Within HSE06+SOC, p-type carriers in Al₈Mo₃ (#12) is found to have a highest power factor over relaxation time (300 K) of 7.8 ×10¹⁰ W/(m K² s), a highest power factor over relaxation time (600 K) of 20 ×10¹⁰ W/(m K² s) and a highest power factor over relaxation time (900 K) of 27 ×10¹⁰ W/(m K² s).
AlZr₄C₂S (#187) was studied in r2SCAN, where its electron phonon coupling lambda equals 0.21, its three lowest branches share of lambda equals 34 %, its superconducting temperature equals 0.00 K, its superconducting temperature anisotropic equals 0.00 K, its Sommerfeld coefficient with phonon enhancement equals 5.0 mJ/(K² mol of formula units) and its states of both spins at Fermi level equals 0.22 per eV per atom.
Ag2SnTe3 (Cmc21) was studied in r2SCAN+SOC (remark: The undoped crystal's own electrons and holes change the coefficient by 10 μV/K or more up to 10¹⁸ per cm³ at 300 K, up to 10¹⁹ at 600 K and up to 10²⁰ at 900 K, and the second set's often at heavier doping and lower temperature too. Those values, of which some even have their sign reversed, hang on the gap, and on giving electrons and holes the same relaxation time. r2SCAN usually makes a gap too narrow. HSE06 gives these bands a gap of 0.38 eV), where its undoped Seebeck coefficient with scattering by density of states (300 K) equals -161 μV/K, its undoped Seebeck coefficient with scattering by density of states (600 K) equals -97 μV/K and its undoped Seebeck coefficient with scattering by density of states (900 K) equals -81 μV/K.
Within r2SCAN, SnMgCa (#62) is found to have a rms displacement along one axis at 298 K (Ca) of 0.108 Å, a rms displacement along one axis at 298 K (Mg) of 0.107 Å and a rms displacement along one axis at 298 K (Sn) of 0.094 Å.
Ga₅AgSc₃ (#189) was studied in r2SCAN, where its plasma energy (a) equals 3.2 eV and its plasma energy (c) equals 3.0 eV.
Conduction electrons in CuLaBaSe₃ (#63) was studied in HSE06+SOC, where its Seebeck coefficient at 600 K (doping 1e+18 per cm³) equals -513 μV/K, its Seebeck coefficient at 600 K (doping 1e+19 per cm³) equals -317 μV/K and its Seebeck coefficient at 600 K (doping 1e+20 per cm³) equals -139 μV/K.
Within r2SCAN, BaH2SiP4O14 (P-1) (at 300 K) is found to have a frequency below which heat is carried (50%) of 77 cm-1 and a frequency below which heat is carried (90%) of 456 cm-1.
ordered Mg₀.₅Zn₀.₅Te (#31) was studied in r2SCAN+rVV10 and r2SCAN (remark: signs depend on the cell's orientation), where its piezoelectric stress coefficient (e15) equals 0.06 C/m², its piezoelectric stress coefficient (e24) equals 0.06 C/m², its piezoelectric stress coefficient (e31) equals 0.05 C/m², its piezoelectric stress coefficient (e32) equals 0.08 C/m² and its piezoelectric stress coefficient (e33) equals -0.12 C/m².
Within r2SCAN+SOC, conduction electrons in Al₂BaTe₂Se₂ (#66) is found to have a Seebeck coefficient at 600 K (doping 1e+18 per cm³) of -484 μV/K, a Seebeck coefficient at 600 K (doping 1e+19 per cm³) of -290 μV/K, a Seebeck coefficient at 600 K (doping 1e+20 per cm³) of -125 μV/K and a Seebeck coefficient at 600 K (doping 1e+21 per cm³) of -71 μV/K.
Within r2SCAN+SOC, conduction electrons in CrB-type zirconium monosilicide (remark: The undoped crystal's own electrons and holes change the coefficient by 10 μV/K or more up to 10²¹ per cm³ at 300 K, up to 10²¹ at 600 K and up to 10²¹ at 900 K, and the second set's often at heavier doping and lower temperature too. Those values hang on the overlap, and on giving electrons and holes the same relaxation time. HSE06 gives these bands no gap) is found to have a Seebeck coefficient at 900 K (doping 1e+18 per cm³) of -32 μV/K, a Seebeck coefficient at 900 K (doping 1e+19 per cm³) of -32 μV/K, a Seebeck coefficient at 900 K (doping 1e+20 per cm³) of -32 μV/K and a Seebeck coefficient at 900 K (doping 1e+21 per cm³) of -32 μV/K.
Ta2S (Pbcm) (at 600 K) was studied in r2SCAN, where its frequency below which heat is carried in 100 nm grains (50%) equals 66 cm-1 and its frequency below which heat is carried in 100 nm grains (90%) equals 175 cm-1.
SnTe₂Se₆ (#12) was studied in r2SCAN+rVV10 (remark: without LO-TO splitting), where its top optical phonon equals 237 cm-1.